WRu3Si2 in P4/mmm, (103)-oriented surface, slab: large by learned potential, on a structure that it relaxed and DFT didn't -> MLIP adsorption energy of CO at the MLIP-relaxed geometry, without DFT relaxation -1.851 eV
SrNiAl4 in Cmcm, (010) surface by RPBE -> nitrogen adsorption energy calculated with the RPBE functional -1.12 eV
Ti2NbZn in I4/mmm by r²SCAN (remark: the magnetic order is undecided) -> magnetic moment per atom 0.17 μ_B/atom
BaIrAgH6 in F-43m by r²SCAN -> formation energy from the elements -0.37 eV per atom
Ca16HfGe15O48 in P-1, (101) surface by r²SCAN -> surface energy per unit area 1.33 J/m2
Mg2Ag5Al in P4/mmm by LDA -> modulus of rigidity (G) 29 GPa, Young modulus 80 GPa
Zr2CuGe4 in Cmcm, (010)-oriented surface by r²SCAN -> surface energy per unit area 1.35 J/m2
KMgSb in P4/nmm by HSE06 -> computed smallest direct gap 1.88 eV, computed band gap in the presence of spin-orbit coupling 1.67 eV
CuGaSnS4 in I-4 by HSE06+D3 -> computed smallest direct gap 2.31 eV, computed band gap in the presence of spin-orbit coupling 2.31 eV, density ρ 4.30 g/cc, ΔE vs. competing phases 46 meV/atom
kesterite Ag2ZnSnTe4, (110)-oriented surface by r²SCAN -> surface energy per unit area 0.39 J/m2
Ti3SiN in Cmcm by r2SCAN, quasi-harmonic to first order -> α_V/3 at 300 K (r2SCAN) 7.1 ×10⁻⁶ K⁻¹, mean α_L (r²SCAN, 300–1000 K) 8.4 ×10⁻⁶ K⁻¹, r2SCAN Grüneisen parameter γ at 300 K 1.50, isochoric temperature derivative of pressure at 300 K from r2SCAN 3.89 MPa/K
PdAu in R-3m by r2SCAN+rVV10 -> atomic volume 15.9 Å^3/atom